Calculated properties

Crystal & Case & Functional & Remark & CQ(³³S) [MHz] & Spin density integrated over the atom's Voronoi cell [electrons] \\
\hline
m-HfO2 & sulfur-for-oxygen substitution next to the copper interstitial, charge 0, spin 1/2, on the O site with 3 Hf at a mean 2.08 Å, about C1 symmetry, nucleus: S with 1 Cu at 2.20 Å and 3 Hf at 2.42 to 2.54 Å, part of the defect, 2.2 Å from the atom with the most spin & DD-PBE0 on HSE06 geometries & this charge is never the stable one & -11.6 & 0.006 \\